First-principles data

rVV10 run on zirconium tin sulfide (ZrSn₄S₁₀) in C2/m, no. 12, free-standing 2D crystal, thickness 1 layer finished: formation energy from the elements = -0.6 eV/atom
MACE-MPA-0 (machine-learned potential) run on Ti₂Rh intermetallic in I4/mmm, no. 139, gold atom occupying a titanium lattice site (Au(Ti)), 1 out of 18 finished: energy of substitution = 0.5 eV
PBEsol run on ordered Hf₀.₂₅Ti₀.₇₅As₀.₅P₀.₅ in P3m1, no. 156 finished: mean density of states in a window of roughly ±0.4 eV centred on E_F = 0.362 states/eV per atom
LDA run on LaW₂Si₂C in P4/mmm, no. 123, aluminum atom occupying a silicon lattice site (Al(Si)), 1 out of 8 (remark: doubtful: it includes the strain energy of another functional's geometry) finished: energy of substitution = 0.7 eV
r2SCAN run on CaNi₄AsP₂ in P4/mmm, no. 123, neutral phosphorus-on-arsenic antisite (P(As)), 32-atom supercell finished: mean density of states in a window of roughly ±0.4 eV centred on E_F = 0.615 states/eV per atom
r2SCAN run on Cs₂PoCl₂Br₄(101) surface in I4/mmm, no. 139, thickness t = 18.8 Å finished: electron affinity χ = 3.5 eV
PBEsol run on Cs₂OsCl₅Br in I4mm, no. 107 finished: mean density of states in a window of roughly ±0.2 eV centred on E_F = 0.699 states/eV per atom, spin polarization around the Fermi energy = -99.96 %, G_H = 6.27 GPa, Young's modulus (Voigt–Reuss–Hill average) = 15.95 GPa, C11 = 21.67 GPa, C12 = 5.92 GPa
PBEsol run on cadmium mercury zinc sulfide (CdHgZnS₃) in P2₁, no. 4, (100) surface, thickness t = 6.0 Å finished: E_vac − E_VBM = 5.8 eV
PBEsol run on AgSbS(100) surface in Pnma, no. 62, thickness t = 6.2 Å finished: electron affinity χ = 4.4 eV
r2SCAN run on ordered K₀.₅Rb₀.₅Co₂Se₂ in Cmmm, no. 65 (remark: doubtful: it relaxed to a cell whose proportions differ from the given one's by over 8%) finished: mean density of states in a window of roughly ±0.4 eV centred on E_F = 0.503 states/eV per atom, spin polarization around the Fermi energy = -56.66 %, maximum zone-centre vibrational frequency of the computational cell = 223.8 cm⁻¹, maximum local spin moment = 2.228 μ_B, mixing energy relative to RbCo₂Se₂ and KCo₂Se₂ in the I4/mmm structure = 2.298 meV per atom
HSE06 run on zirconium tungsten oxide (ZrWO₄) in I4₁/amd, no. 141, (110) surface, thickness t = 3.5 Å (remark: doubtful) finished: calculated minimum direct energy gap = 0.262 eV
vdW-DF-cx run on Ta₂V₃Sn intermetallic in P6₃/mmc, no. 194, gallium atom occupying a tin lattice site (Ga(Sn)), 25% Ga doping finished: mean density of states in a window of roughly ±0.4 eV centred on E_F = 1.091 states/eV per atom